Simulation summary

With r²SCAN+rVV10, we obtain for a cluster of 4 platinum atoms on the ruthenium (0001) surface with a quarter monolayer of oxygen ordered (2×2) in hcp hollow sites (lowest-energy structure found, unreacted with the surface) (remark: this method missed its lab check; a larger cell may hold a lower, longer shape; rests on an intact structure that is metastable against reacting with the surface; the slab's magnetism may be an artefact) a binding energy per atom relative to isolated adatoms (positive = bound) of 0.37 eV, an E_form per atom (vs. bulk metal) of 0.85 eV, a mean adsorption energy per atom relative to free atoms (positive = exothermic) of 5.26 eV and a dissociation energy into adsorbed 2-atom and 2-atom clusters of 0.97 eV.
Calculations on cluster of 2 In atoms on W(110) (lowest-energy structure found, unreacted with the surface) with DFT-PBEsol (remark: the same calculation in r2SCAN+rVV10 missed its lab check) yield a binding energy per atom relative to isolated adatoms (positive = bound) of 0.12 eV, an energy to remove one atom from the cluster as an isolated adatom of 0.24 eV and a mean adsorption energy per atom relative to free atoms (positive = exothermic) of 3.43 eV.